{"formula": "SrAg₄Ge₂", "sg": "Cmmm, no. 65", "xc": "r2SCAN meta-GGA", "quadrupole coupling size (Ge) [MHz]": 37.1, "highest NQR line (Ge) [MHz]": 6.19}
{"formula": "BaMnCuAs₂", "sg": "I-4m2, no. 119", "xc": "r2SCAN meta-GGA", "quadrupole coupling size (Mn) [MHz]": 16.3, "highest NQR line (Mn) [MHz]": 4.88, "field gradient Vzz (Cu) [×10²¹ V/m²]": 1.29, "field gradient's asymmetry (Cu)": 0.00, "quadrupole coupling size (Cu) [MHz]": 6.86, "highest NQR line (Cu) [MHz]": 3.43}
{"formula": "CaCuO₂", "sg": "Pnma, no. 62", "xc": "r2SCAN+U", "quadrupole coupling size (Cu) [MHz]": 72.2, "highest NQR line (Cu) [MHz]": 39.7}
{"formula": "MgNi₂P₂", "sg": "I4/mmm, no. 139", "xc": "r2SCAN meta-GGA", "quadrupole coupling size (Ni) [MHz]": 2.96, "highest NQR line (Ni) [MHz]": 1.48, "field gradient Vzz (P) [×10²¹ V/m²]": 3.36, "field gradient's asymmetry (P)": 0.00}
{"formula": "CaIn₂As₂O₇", "sg": "R32, no. 155", "xc": "r2SCAN meta-GGA", "quadrupole coupling size (In) [MHz]": 138, "highest NQR line (In) [MHz]": 23.0, "field gradient Vzz (As) [×10²¹ V/m²]": -24.7, "field gradient's asymmetry (As)": 0.00, "quadrupole coupling size (As) [MHz]": 186, "highest NQR line (As) [MHz]": 92.9}
{"formula": "Mg₂Ni₂Al₃", "sg": "C2/m, no. 12", "xc": "r2SCAN meta-GGA", "quadrupole coupling size (Ni) [MHz]": 13.2, "highest NQR line (Ni) [MHz]": 6.66}
{"formula": "La₂ThSe₅", "sg": "Pnma, no. 62", "xc": "r2SCAN+rVV10", "quadrupole coupling size (Th) [MHz]": 1101, "highest NQR line (Th) [MHz]": 322}
{"formula": "Sc4Rh3Al", "sg": "P4/mmm", "xc": "r2SCAN meta-GGA", "quadrupole coupling size (Al) [MHz]": 0.531, "highest NQR line (Al) [MHz]": 0.159}
{"formula": "CsNbMoO₆", "sg": "P3, no. 143", "xc": "r2SCAN meta-GGA", "quadrupole coupling size (Nb) [MHz]": 35.1, "highest NQR line (Nb) [MHz]": 5.85, "field gradient Vzz (Mo) [×10²¹ V/m²]": 0.52, "field gradient's asymmetry (Mo)": 0.00, "quadrupole coupling size (Mo) [MHz]": 0.277, "highest NQR line (Mo) [MHz]": 0.083}
{"formula": "Ra₂AmWO₆", "sg": "Fm-3m, no. 225", "xc": "r2SCAN+U", "quadrupole coupling size (O) [MHz]": 0.324, "highest NQR line (O) [MHz]": 0.097}
{"formula": "TaHI₆", "sg": "P-1, no. 2", "xc": "r2SCAN+rVV10", "quadrupole coupling size (H) [MHz]": 0.033, "highest NQR line (H) [MHz]": 0.027}
{"formula": "SrTiRh", "sg": "P4/nmm, no. 129", "xc": "r2SCAN meta-GGA", "quadrupole coupling size (Ti) [MHz]": 16.6, "highest NQR line (Ti) [MHz]": 3.56, "field gradient Vzz (Rh) [×10²¹ V/m²]": -5.39, "field gradient's asymmetry (Rh)": 0.00}
{"formula": "Cs₂LiCrH₆", "sg": "P-3m1, no. 164", "xc": "r2SCAN meta-GGA", "quadrupole coupling size (Li) [MHz]": 0.143, "highest NQR line (Li) [MHz]": 0.072, "field gradient Vzz (Cr) [×10²¹ V/m²]": -0.82, "field gradient's asymmetry (Cr)": 0.00, "quadrupole coupling size (Cr) [MHz]": 2.97, "highest NQR line (Cr) [MHz]": 1.49}
{"formula": "Sc₂MgNi₂", "sg": "Immm, no. 71", "xc": "r2SCAN meta-GGA", "quadrupole coupling size (Mg) [MHz]": 12.8, "highest NQR line (Mg) [MHz]": 3.72, "field gradient Vzz (Ni) [×10²¹ V/m²]": 2.88, "field gradient's asymmetry (Ni)": 0.40, "quadrupole coupling size (Ni) [MHz]": 11.3, "highest NQR line (Ni) [MHz]": 5.79}
{"formula": "Ca₂Zn₃Al₆", "sg": "P-62m, no. 189", "xc": "r2SCAN meta-GGA", "quadrupole coupling size (Zn) [MHz]": 7.41, "highest NQR line (Zn) [MHz]": 2.11}
{"formula": "GaAsO₄", "sg": "C222₁, no. 20", "xc": "r2SCAN meta-GGA", "quadrupole coupling size (As) [MHz]": 11.5, "highest NQR line (As) [MHz]": 6.05}
{"formula": "K2CuP2O7", "sg": "P-421m", "xc": "r2SCAN+U", "quadrupole coupling size (Cu) [MHz]": 95.7, "highest NQR line (Cu) [MHz]": 47.9, "field gradient Vzz (P) [×10²¹ V/m²]": 6.21, "field gradient's asymmetry (P)": 0.45}
{"formula": "ScV₂Fe₉", "sg": "R-3m, no. 166", "xc": "r2SCAN meta-GGA", "quadrupole coupling size (V) [MHz]": 0.981, "highest NQR line (V) [MHz]": 0.210}
{"formula": "Tl₄La₃InS₈", "sg": "R-3m, no. 166", "xc": "r2SCAN+rVV10", "quadrupole coupling size (In) [MHz]": 4.48, "highest NQR line (In) [MHz]": 0.747}
{"formula": "CaCu₂GeSi", "sg": "I4mm, no. 107", "xc": "r2SCAN meta-GGA", "quadrupole coupling size (Cu) [MHz]": 0.520, "highest NQR line (Cu) [MHz]": 0.261, "field gradient Vzz (Ge) [×10²¹ V/m²]": 2.59, "field gradient's asymmetry (Ge)": 0.00, "quadrupole coupling size (Ge) [MHz]": 12.3, "highest NQR line (Ge) [MHz]": 2.04}
{"formula": "Ba₄SbSe₂", "sg": "I4₁/amd, no. 141", "xc": "r2SCAN+rVV10", "quadrupole coupling size (Sb) [MHz]": 28.6, "highest NQR line (Sb) [MHz]": 8.57, "field gradient Vzz (Se) [×10²¹ V/m²]": -3.46, "field gradient's asymmetry (Se)": 0.00}
{"formula": "La₈Mg₂In", "sg": "C2/m, no. 12", "xc": "r2SCAN meta-GGA", "quadrupole coupling size (In) [MHz]": 47.4, "highest NQR line (In) [MHz]": 7.37}
{"formula": "CsRbCaH₄", "sg": "I4mm, no. 107", "xc": "r2SCAN meta-GGA", "quadrupole coupling size (Rb) [MHz]": 0.335, "highest NQR line (Rb) [MHz]": 0.168, "field gradient Vzz (Ca) [×10²¹ V/m²]": -0.54, "field gradient's asymmetry (Ca)": 0.00, "quadrupole coupling size (Ca) [MHz]": 0.530, "highest NQR line (Ca) [MHz]": 0.113}
{"formula": "Cs₂SrCd₂S₄", "sg": "C2/m, no. 12", "xc": "r2SCAN+rVV10", "quadrupole coupling size (Sr) [MHz]": 56.0, "highest NQR line (Sr) [MHz]": 9.30, "field gradient Vzz (Cd) [×10²¹ V/m²]": -7.71, "field gradient's asymmetry (Cd)": 0.62}